Calculated properties

V$_{2}$NpKO$_{8}$ in C2/m, monoclinic was studied in r²SCAN, where its electron DOS effective mass equals 2.2 m_0, its effective conduction band density of states (300 K) equals 8.1e+19 per cm³, its energy of the next same-spin conduction band above the lowest conduction band equals 0.23 eV, its energy separation to the opposite-spin conduction band minimum equals 0.68 eV, its effective mass (holes) equals 30 m_0 and its density-of-states mass m$_{d}$* for holes equals 13 m_0.
Within r2SCAN+rVV10, AlCsP$_{2}$Se$_{3}$S$_{4}$ in C2, monoclinic is found to have an electron DOS effective mass of 1.7 m_0, an effective conduction band density of states (300 K) of 5.5e+19 per cm³, a splitting between the lowest and second-lowest conduction bands of 0.31 eV, an effective mass (holes) of 2.4 m_0, a density-of-states mass m$_{d}$* for holes of 3.3 m_0 and an effective density of states at the valence band edge at 300 K of 1.5e+20 per cm³.
Na2CdPuS4 in P2/m was studied in r²SCAN, where its electron DOS effective mass equals 10 m_0, its effective conduction band density of states (300 K) equals 8.4e+20 per cm³, its energy of the next same-spin conduction band above the lowest conduction band equals 0.00 eV, its effective mass (holes) equals 1.8 m_0, its density-of-states mass m$_{d}$* for holes equals 2.1 m_0 and its effective density of states at the valence band edge at 300 K equals 7.4e+19 per cm³.
Within r²SCAN, PtFr$_{2}$F$_{6}$ in P$\bar{3}$m1, trigonal is found to have an electron DOS effective mass of 10 m_0, an effective conduction band density of states (300 K) of 8.2e+20 per cm³, a splitting between the lowest and second-lowest conduction bands of 0.00 eV, an effective mass (holes) of 21 m_0, a density-of-states mass m$_{d}$* for holes of 36 m_0 and an effective density of states at the valence band edge at 300 K of 5.4e+21 per cm³.